formula, space group, system, functional, calculated E_g with SOC (negative values indicate band overlap) [eV]
cubic Ca1 Sn1 Sr1, "F-43m, no. 216", "temperature: 300, doping: 20", r2SCAN's bands with HSE06's correction to the gap (with spin-orbit coupling), 0.97